Simulation summary

Within RPBE//rev-vdW-DF2, cyclo[C(CH2CH3)CH2CH2CHCHCH] adsorbed on Ru(10-11) (remark: the same calculation in rev-vdW-DF2 missed its lab check on binding energies) is found to have an adsorption Gibbs free energy ΔG_ads(T, p) at T = 200 °C and p = 10 Pa, harmonic approximation of 0.54 eV, an adsorption Gibbs free energy ΔG_ads(T, p) at T = 300 °C and p = 10 Pa, harmonic approximation of 0.84 eV and an adsorption Gibbs free energy ΔG_ads(T, p) at T = 400 °C and p = 10 Pa, harmonic approximation of 1.13 eV. the loss of chlorine from SiCl₃N(C(CH₃)(NCH₃))(CH₃)* to yield SiCl₂N(C(CH₃)(NCH₃))(CH₃)* and Cl* on the Si-terminated (011) facet of IrSi (Miller indices for a unit cell with b < a < c) was studied in optB88-vdW//rev-vdW-DF2 (remark: the same calculation in rev-vdW-DF2 missed its lab check; a lower, chelated state may have been missed; DFT didn't follow the whole path), where its Ea from the adsorbed reactant equals 0.42 eV. Within rev-vdW-DF2, TaNBr_ad → TaBr_ad + N_ad on TaN(101̄1) (ε phase, N termination) (remark: this method puts whole depositions too far uphill) is found to have a reaction energy for separately adsorbed reactants and products of 0.95 eV. Within CCSD(T)//PBE0-D3(BJ), the gas-phase reaction ZnCl(NEtMe) → ZnCl + NEtMe (remark: not checked against measurements) is found to have a BDE_298 of 306.4 kJ/mol. Within r²SCAN+rVV10, wurtzite AlN with oxygen substituted on 6.25% of anion sites and a compensating cation-vacancy concentration of 2.08% of cation sites ((0001) film at +3% biaxial strain, Al47N45O3 cell) (remark: this method missed its lab check) is found to have an electronic dielectric constant in the basal plane of 4.17 and a high-frequency relative permittivity ε∞ along c of 4.30. Within DFT (PBEsol), rs-GaN with 4.17 cation% Ca and 2.08 cation% Nb (stress-free, one quasi-random Ga45Ca2NbN48 cell) (remark: the same calculation in HSE06 missed its lab check) is found to have a calculated energy gap (counting any defect levels) of 0.44 eV. Within DFT (PBEsol), tetragonal Rh₂SrP₂ (I4/mmm) (r2SCAN structure) is found to have a ballistic conductance per unit area across the (001) plane of 0.475 ×10¹⁵ S/m², a ballistic conductance per unit area across the (100) plane of 0.538 ×10¹⁵ S/m², a ballistic conductance per unit area across the (110) plane of 0.573 ×10¹⁵ S/m², a ballistic conductance per unit area across the (101) plane of 0.545 ×10¹⁵ S/m² and a ballistic conductance per unit area across the (111) plane of 0.574 ×10¹⁵ S/m². A Si atom (in C3H9Si; bonded to 3 C, and to Si of the surface) of reacted SiMe3(OH) (split into C3H9Si (on Si) and OH (on Si)) on bare Si(100) p(2×2) surface with tilted dimers (coverage 0.85 per nm²) was studied in PBEsol ΔSCF on r²SCAN+rVV10 geometries (remark: its lab check passed, but had no case like this; other products may be lower), where its binding energy Eb of the silicon 2p3/2 level with respect to the vacuum level of the surface without adsorbates (calibrated to one measured line) equals 104.83 eV and its Si 2p3/2 relative binding energy (substrate line set to zero) equals 0.49 eV.